DFT results

We ran HSE06 hybrid DFT on a v_In^0 center (site 5 of 5) in GaIn5P5Sb in Pmm2 (simulation box of 24 atoms) (remark: doubtful: the moment doesn't fit the electron count, so bands are partly filled on this k-mesh) and found that its theoretical E_gap (HOMO-LUMO) is 0.000 eV, its total spin moment ms of the cell is 1.75 Bohr magnetons, its largest on-site spin moment is 0.400 Bohr magnetons and its theoretical largest gap near EF is 0.218 eV. When a Zn_Sb^0 center in Zn2TlCsSb2 in P-3m1 (simulation box of 24 atoms) is calculated with DD-r2SCANH (remark: doubtful: the moment doesn't fit the electron count, so bands are partly filled on this k-mesh), the theoretical E_gap (HOMO-LUMO) is 0.000 eV, the total spin moment ms of the cell is 0.500 Bohr magnetons and the largest on-site spin moment is 0.040 Bohr magnetons. When a C_O center in ceria (CeO2) (1/32 substitution) is calculated with PBEsol+U, the theoretical E_gap (HOMO-LUMO) is 0.000 eV. We ran DFT (PBEsol) on an Os_Fe center in AlFeCrHf in F-43m (1/8 substitution) and found that its theoretical E_gap (HOMO-LUMO) is 0.043 eV. We ran r2SCAN meta-GGA on a Tl_Os^0 center in TlOsO3 in R-3 (simulation box of 40 atoms) (remark: doubtful: the cells may be in different spin or electronic states, so their differences needn't come from the stated change) and found that its theoretical E_gap (HOMO-LUMO) is 0.108 eV. When Br substituting for S in Cu2ZnGeS2Te2 in C2 (1 in 8) is calculated with DFT-LDA, the theoretical E_gap (HOMO-LUMO) is 0.000 eV. When an O_Cl center (site 1 of 3) in MnCaCsCl6 in C2 (1/18 substitution) is calculated with PBE0-1/3, the theoretical E_gap (HOMO-LUMO) is 3.312 eV, the total spin moment ms of the cell is 11 Bohr magnetons and the largest on-site spin moment is 3.909 Bohr magnetons. We ran HSE06 hybrid DFT on an As_i^0 center in Zn2Mg2CsAs3 in Pmmm (simulation box of 32 atoms) and found that its theoretical E_gap (HOMO-LUMO) is 0.000 eV. When a Cr_Sn center in L12 SnPd3 in Pm-3m (1/8 substitution) is calculated with HSE06 hybrid DFT (remark: doubtful: the moment doesn't fit the electron count, so bands are partly filled on this k-mesh), the theoretical E_gap (HOMO-LUMO) is 0.000 eV, the total spin moment ms of the cell is 3.753 Bohr magnetons and the largest on-site spin moment is 3.700 Bohr magnetons. When a Sn_Bi center (8-fold site) in Bi2ZnCaBa in Cmc21 (1/12 substitution) is calculated with HSE06 hybrid DFT, the theoretical E_gap (HOMO-LUMO) is 0.000 eV. When a Bi_Cd center in CdB2GeO6 in R-3 (1/4 substitution) is calculated with HSE06 hybrid DFT, the theoretical E_gap (HOMO-LUMO) is 0.000 eV. We ran HSE06 hybrid DFT on a Sc_Mg center in MoMgN2 in P63/mmc (x_Sc = 25%) and found that its theoretical E_gap (HOMO-LUMO) is 0.000 eV. When a N_O center (site 3 of 4) in Zn3MgO4 in Pmc21 (1/16 substitution) is calculated with HSE06 hybrid DFT, the theoretical E_gap (HOMO-LUMO) is 1.521 eV, the total spin moment ms of the cell is 1 Bohr magnetons and the largest on-site spin moment is 0.529 Bohr magnetons. When an Ag_Hg center (site 2 of 4) in Hg8STe7 in Fmm2 (1/16 substitution) is calculated with HSE06 hybrid DFT, the theoretical E_gap (HOMO-LUMO) is 0.000 eV. When a v_In^0 center in BiInMg in F-43m (simulation box of 24 atoms) is calculated with HSE06 hybrid DFT, the theoretical E_gap (HOMO-LUMO) is 0.000 eV. We ran RS-DDH on Sc substituting for Ti in Ba2ZrTiO6 in P4mm (1 in 4) and found that its theoretical E_gap (HOMO-LUMO) is 0.000 eV. When a Ca_Sc center (next to 6 Cl) in NiSc7Cl12 in R-3 (1/14 substitution) is calculated with HSE06 hybrid DFT, the theoretical E_gap (HOMO-LUMO) is 1.145 eV, the total spin moment ms of the cell is 1 Bohr magnetons and the largest on-site spin moment is 0.676 Bohr magnetons. When a substitutional K impurity at the Rb site in Mo<sub>3</sub>RbS<sub>3</sub> in P6<sub>3</sub>/m (1 in 4) is calculated with HSE12s (remark: doubtful: the cell isn't fully relaxed), the theoretical E_gap (HOMO-LUMO) is 0.059 eV. We ran HSE06 hybrid DFT on an Ag_Zn center (site 2 of 2) in Zn3Mg4O7 in I4/mmm (x_Ag = 16.7%) and found that its theoretical E_gap (HOMO-LUMO) is 0.000 eV. We ran HSE06 hybrid DFT on Re substituting for Al in chalcopyrite AgAlSe2 in I-42d (1 in 8) and found that its theoretical E_gap (HOMO-LUMO) is 1.092 eV. We ran GW (G0W0@r2SCAN) on a neutral Hf vacancy (site 1 of 2) in Hf3PtSe8 in C2/m (36-atom cell) and found that its theoretical E_gap (HOMO-LUMO) is 0.725 eV. We ran DD-r2SCANH on a Be_Ga center (site 2 of 2) in alpha′-Ga2S3 in Cc (1/12 substitution) and found that its theoretical E_gap (HOMO-LUMO) is 0.000 eV and its largest on-site spin moment is 0.195 Bohr magnetons. We ran HSE06 hybrid DFT on a vanadium atom occupying a Sn lattice site in perovskite SnCdO3 (1/8 substitution) and found that its theoretical E_gap (HOMO-LUMO) is 2.158 eV, its total spin moment ms of the cell is 1 Bohr magnetons and its largest on-site spin moment is 0.866 Bohr magnetons. When a neutral Zn interstitial in Zn8SeTe7 in Cm (32-atom cell) is calculated with WC, the theoretical E_gap (HOMO-LUMO) is 0.000 eV. We ran r2SCANh on a Mo_Nb center (site 2 of 2) in MgGeNb2O8 in Cm (1/8 substitution) and found that its theoretical E_gap (HOMO-LUMO) is 2.260 eV, its total spin moment ms of the cell is 1 Bohr magnetons and its largest on-site spin moment is 0.494 Bohr magnetons. We ran HSE06 hybrid DFT on Tl2PdBr4 in P4/mmm and found that its theoretical E_gap (HOMO-LUMO) is 1.948 eV. When a Te_i^0 center in ZnHg4SeTe4 in I-4 (simulation box of 30 atoms) is calculated with OFR2, the theoretical E_gap (HOMO-LUMO) is 0.164 eV. We ran HSE06 hybrid DFT on an As_S center (site 4 of 4) in HgCd4S4Se in P1 (1/16 substitution) (remark: doubtful: a missing or small moment may come from starting with too little spin, or none) and found that its theoretical E_gap (HOMO-LUMO) is 0.000 eV. When a Nb_i^0 center in ReMo2NbS8 in Imm2 (simulation box of 24 atoms) is calculated with HSE06+D3(BJ), the theoretical E_gap (HOMO-LUMO) is 0.000 eV. We ran DD-r2SCANH on a H_i^0 center in ZnNiLa2O6 in C2/m (simulation box of 40 atoms) and found that its theoretical E_gap (HOMO-LUMO) is 1.217 eV, its total spin moment ms of the cell is 1 Bohr magnetons and its largest on-site spin moment is 0.945 Bohr magnetons. We ran MS1 on a Se_As center in Sr2SbSnAs in P-1 (1/6 substitution) and found that its theoretical E_gap (HOMO-LUMO) is 0.000 eV. When a Hf_i^0 center in Sn2Hf2S3Se5 in P3m1 (simulation box of 36 atoms) is calculated with rVV10, the theoretical E_gap (HOMO-LUMO) is 0.000 eV.